Relaxed structures from a DFT study of these cases:
- the reaction Hf(OiPr)3* + F* + iPrOH(g) → Hf(OiPr)4* + HF(g) at a top Hf atom (originally bonded to 6 F) on HfF4(100)
- the reaction Hf(OiPr)4* → Hf vacancy + Hf(OiPr)4(g) at a top Hf atom (originally bonded to 6 F) on HfF4(100)
- the reaction Hf* + 4 F* → Hf vacancy + HfF4(g) at a top Hf atom (originally bonded to 6 F) on HfF4(100)
- the reaction Hf* + 4 F* + 4 iPrOH(g) → Hf vacancy + Hf(OiPr)4(g) + 4 HF(g) at a top Hf atom (originally bonded to 6 F) on HfF4(100)
- the etch reaction HfF4(s) + 4 iPrOH(g) → Hf(OiPr)4(g) + 4 HF(g) of bulk HfF4 (C2/c)
- a top Hf atom (originally bonded to 6 F) carrying 3 OiPr (the surface has 3 F fewer) on HfF4(100)
- a top Hf atom (originally bonded to 6 F) carrying 4 OiPr (the surface has 4 F fewer) on HfF4(100)

They can include metastable forms and reference structures, such as a clean host or a free molecule. Learned potentials proposed many of the starting structures, and made any amorphous part.

A slab (C12F124H28Hf32O4), relaxed in r2SCAN+rVV10 with the first 54 atoms held:
200
Lattice="12.5099 0 0 -3.1301 12.1119 0 0 0 32.5" pbc="T T F"
F 6.862 3.337 6
F -0.847 4.198 6.009
F -0.958 9.393 6
F 3.844 10.254 6.009
F 12.185 1.041 6.611
F 3.534 3.062 6.595
F 4.365 7.097 6.611
F 8.224 9.118 6.595
F 9.27 5.714 6.898
F 1.45 11.769 6.898
F 7.005 0.626 7.086
F -0.815 6.682 7.086
F 9.272 3.13 7.294
F 1.452 9.186 7.294
Hf 7.364 2.529 7.61
Hf 10.753 4.718 7.566
Hf -0.456 8.585 7.61
Hf 2.933 10.774 7.566
F 1.586 2.205 8.095
F 6.276 8.261 8.095
F 4.196 5.037 8.199
F 8.885 11.093 8.199
F 5.468 2.561 8.308
F 10.158 8.617 8.308
F 11.482 2.902 8.389
F 3.661 8.958 8.389
Hf -0.117 1.059 8.47
Hf 3.429 3.119 8.461
Hf 4.573 7.115 8.47
Hf 8.118 9.175 8.461
F 7.421 4.031 8.985
F -0.319 5.206 9.028
F -0.399 10.087 8.985
F 4.371 11.262 9.028
F 1.973 4.347 9.243
F 6.662 10.404 9.243
F 10.512 0.708 9.254
F 3.602 1.217 9.28
F 8.157 1.512 9.276
F 6.129 6.044 9.302
F 2.691 6.764 9.254
F 8.292 7.274 9.28
F 0.337 7.568 9.277
F -1.691 12.1 9.302
F 9.638 5.04 9.384
F 1.818 11.096 9.384
F 0.243 1.979 10.409
F 4.248 3.604 10.396
Hf 7.881 5.522 10.368
Hf 1.084 5.927 10.354
F 4.932 8.034 10.41
F 8.938 9.661 10.396
Hf 0.06 11.578 10.368
Hf 5.774 11.983 10.354
F 7.16 0.278 11.428
F 2.794 5.421 11.401
F -0.666 6.357 11.4
F 5.301 10.248 11.439
F -1.542 10.655 11.405
F 7.463 11.455 11.422
F 4.671 0.406 11.513
F 2.286 0.913 11.513
F 9.447 1.509 11.504
F 8.653 3.909 11.458
F 0.612 4.216 11.454
F 6.285 4.611 11.451
F 9.357 6.44 11.489
F 6.976 6.974 11.542
F 1.612 7.584 11.499
F 0.844 9.989 11.479
Hf 0.917 2.283 12.347
F 2.78 3.085 12.309
Hf 4.367 4.436 12.314
Hf 5.595 8.338 12.335
Hf 9.068 10.482 12.312
F -0.005 0.395 12.374
F 4.696 6.457 12.376
F 7.464 9.134 12.375
F 11.416 2.583 12.689
F 3.597 8.634 12.704
F 9.848 8.615 12.71
F 5.155 2.599 12.767
F 7.549 2.063 13.045
Hf 5.951 0.72 13.116
Hf 9.438 2.849 13.11
F 10.301 4.757 13.07
Hf 10.682 6.762 13.089
F -0.274 8.128 13.061
Hf 1.609 8.918 13.136
F 2.517 10.805 13.104
F 0.898 3.598 13.941
F 3.166 4.865 13.946
F 8.683 6.597 13.934
F 5.553 9.707 13.911
F -2.129 10.79 13.898
F 4.069 0.496 14.041
F 9.711 0.972 14.026
F 1.689 1.214 13.988
F 8.06 4.139 14.021
F 5.665 4.833 14.015
F -0.254 5.784 13.987
F 1.89 7.036 13.97
F 0.254 10.211 14.037
F 7.848 10.942 13.992
F 4.419 11.889 14.02
F 6.27 7.298 14.102
F 6.065 1.636 15.02
F 10.169 3.215 15.021
Hf 7.227 5.698 15.01
F -1.791 7.525 15.002
F 2.357 9.213 15.098
Hf 6.11 11.316 15.114
Hf -0.703 11.724 15.083
Hf 1.48 5.311 15.154
F 0.617 0.071 16.002
F 2.284 3.607 16.093
F 8.964 5.291 16.114
F 6.915 9.621 16.053
F 4.461 10.509 16.149
F 8.292 0.829 16.192
F 0.437 6.928 16.151
F -1.209 9.974 16.174
F 1.013 11.197 16.194
F 6.649 4.12 16.25
F -0.13 4.433 16.262
F 2.798 6.05 16.312
F 2.839 1.084 16.434
F 7.439 12.048 16.45
F 7.069 6.982 16.576
Hf 6.844 2.087 16.919
F 9.338 8.333 16.94
Hf 10.471 4.089 16.965
Hf -1.063 8.081 16.951
Hf 2.593 10.151 16.988
F 11.27 2.216 17.109
F 6.087 0.141 17.206
F 4.82 2.648 17.152
F 8.667 3.032 17.212
F 10.877 6.132 17.369
F 0.889 9.019 17.38
F 3.657 8.498 17.49
Hf 2.872 2.622 17.847
Hf 12.124 0.374 17.858
H 5.123 5.293 17.891
Hf 7.458 8.676 17.9
F 0.967 2.032 18.105
F 8.381 10.514 18.135
F 5.892 9.901 18.417
F -1.899 11.697 18.534
F 2.551 4.275 18.713
F 6.809 2.112 18.807
F 10.472 4.061 18.845
F -1.212 8.373 18.8
H 7.329 5.961 18.874
O 6.008 7.545 18.926
C 5.303 5.247 18.966
O 2.915 10.252 19.002
H 1.718 11.932 19.126
H 5.58 4.229 19.249
F 3.523 1.646 19.346
F 11.183 0.79 19.447
C 6.386 6.208 19.38
F 8.514 8.192 19.399
H 4.373 5.506 19.466
H 1.176 5.931 19.61
Hf 4.367 8.738 19.57
H 0.341 9.957 19.752
C 2.12 11.197 19.825
H 0.567 7.545 20.034
H 7.052 0.163 20.337
C 0.965 6.615 20.433
O 3.193 7.481 20.36
C 0.985 10.448 20.48
H 7.376 10.866 20.783
C 3.016 11.902 20.813
C 6.624 6.225 20.874
H 0.372 11.16 21.035
H 3.006 4.863 21.086
H 0.2 6.167 21.072
H 7.411 6.93 21.135
O 5.098 9.549 21.109
H 5.604 0.645 21.221
H 6.922 5.228 21.205
C 2.234 6.876 21.219
H 1.371 9.701 21.178
H 5.703 6.497 21.396
H 7.736 9.332 21.599
H 3.285 11.232 21.63
C 7.286 10.318 21.721
C 2.804 5.617 21.847
H 2.026 7.601 22.019
C 5.831 10.194 22.133
H 5.408 11.201 22.246
H 3.724 5.832 22.393
H 7.849 10.864 22.481
H 2.08 5.201 22.551
H 6.055 8.418 23.329
C 5.646 9.426 23.429
H 4.587 9.348 23.681
H 6.162 9.928 24.249
